First-principles data

Within r²SCANh, CaSrTi2O6 in Pmm2 (+2.25% uniaxial strain along [100], other dimensions held) is found to have a calculated smallest direct gap of 3.541 eV.
A two-dimensional crystal of NbWReS6 (+0.5% uniaxial strain in its plane, at right angles to a shortest lattice vector) was studied in PBE, where its electron affinity equals 4.45 eV.